Calculated properties

We ran r2SCAN+rVV10//rev-vdW-DF2 on splitting of chemisorbed SiHF₃ into adsorbed SiHF₂ and a fluorine adatom on Si-terminated MoSi₂(112) with the tetragonal structure (remark: the same calculation in rev-vdW-DF2 missed its lab check) and found that its activation energy (E_a) relative to the adsorbed reactant state is 0.83 eV and its transition-state energy referenced to the vapor-phase reactant is 0.56 eV. We ran r2SCAN+rVV10//rev-vdW-DF2 on CH₃CHC(O)CHCCHCHC(ads) → CH₃CHC(O)CHC(ads) + CHCHC(ads) on Ru(0001) (remark: the same calculation in rev-vdW-DF2 missed its lab check) and found that its activation energy (E_a) relative to the adsorbed reactant state is 1.10 eV. When the reaction Ta(N(CH3)2)2(NH2)* → Ta(N(CH3)2)2* + NH2* on N-terminated ε-TaN(10-11) is calculated with optB88-vdW//rev-vdW-DF2 (remark: the same calculation in rev-vdW-DF2 missed its lab check), the activation energy (E_a) relative to the adsorbed reactant state is 0.75 eV. When hydrogen transfer from adsorbed CH₃NH to the Si-terminated TiSi(210) surface (b < c < a setting) to form adsorbed CH₃N is calculated with RPBE//rev-vdW-DF2, the activation energy (E_a) relative to the adsorbed reactant state is 0.97 eV.